| compound | space group | system | functional | remark | result |
|---|---|---|---|---|---|
| hexagonal CSi<sub>5</sub> | P-6m2, No. 187 | +1% equibiaxial strain in (0001), other strain components zero | DFT-r2SCAN | - | density of states within about 0.4 eV of the Fermi level 0.096 states/eV per atom; energy relative to the unstrained cell 2.535 meV/atom; mean in-plane stress, positive in tension 2.448 GPa |
| orthorhombic Mg<sub>2</sub>CdAsP | Pmm2, No. 25 | -3.6% strain applied along the [010] axis | DFT-PBE | doubtful: the average over energy may be far from the value at the Fermi level itself, and can even change the other way | density of states within about 0.4 eV of the Fermi level 0.144 states/eV per atom |
| orthorhombic HfNb<sub>3</sub>N<sub>4</sub> | Pmm2, No. 25 | - | revPBE | - | density of states within about 0.4 eV of the Fermi level 0.319 states/eV per atom |
| monoclinic Sn<sub>4</sub>S<sub>5</sub>TeSe<sub>2</sub> | Cm, No. 8 | - | DFT-PBEsol | - | density of states within about 0.4 eV of the Fermi level 0.168 states/eV per atom |
| orthorhombic Nb<sub>2</sub>TaGeO<sub>8</sub> | Pmm2, No. 25 | under 4 GPa | DFT-PBEsol | - | density of states within about 0.4 eV of the Fermi level 0.368 states/eV per atom |
| orthorhombic In<sub>4</sub>B<sub>4</sub>As<sub>3</sub>Bi<sub>5</sub> | Pmm2, No. 25 | lattice fixed to that of In<sub>4</sub>B<sub>4</sub>As<sub>3</sub>Sb<sub>5</sub> | PBE+D3 | - | density of states within about 0.4 eV of the Fermi level 0.246 states/eV per atom |
| CoPt3Si8 | Pmmm | - | r2SCAN+rVV10 | - | density of states within about 0.4 eV of the Fermi level 0.155 states/eV per atom |
| trigonal Sn<sub>4</sub>C<sub>9</sub>Si<sub>3</sub> | P3m1, No. 156 | - | DFT-PBEsol | - | density of states within about 0.4 eV of the Fermi level 0.102 states/eV per atom |